DFT results

We ran RPBE on rescaled PBEsol geometries on an additional O atom in a-VN (begun with parallel moments, in one cell, at the highest saddle of the easiest endless path, with nearby atoms V 1.85, V 1.94, V 1.98, V 2.13, V 2.17 Å away, without zero-point energy) (remark: not checked against measurements; a most stable site has a host atom moved to another place, and a lower one may have been missed; for H in metallic glasses such barriers are mostly above the measured ones; a learned potential made the glass) and found that its activation energy for diffusion Qd is 3.09 eV.
We ran PBEsol on rescaled r2SCAN geometries on an additional C atom in a-Ti₃₅Al₁₅N₅₀ (averaged over supercells, no ZPE correction) (remark: not checked against measurements; the glass itself settled at a saddle, which makes this unsure; a most stable site has a host atom moved to another place, and a lower one may have been missed; a site's energy may be too low, if the glass itself settled; an unconverged hop may be higher; the glass itself settled at a site, which makes this unsure; for H in metallic glasses such barriers are mostly above the measured ones; a learned potential made the glass) and found that its activation energy for diffusion Qd is 3.09 eV.